TASK gives a near-interface O vacancy with 2 N substituted for 2 O beside it, for amorphous HfO2 on amorphous InGa3Zn2O8 (0.7 Å into the a-InGa3Zn2O8 from interface 1) (remark: one site in one model; shallow levels aren't counted; involves a charge at which two N have bonded as N2 or its anion; the defect moves or rebonds away from this site; a nearby site is lower; a lower state of another sort isn't counted; includes a wider rearrangement of the stack; a more oxidized form may be more stable) a stable charge with the Fermi level at the VBM of amorphous InGa3Zn2O8 of 6 e.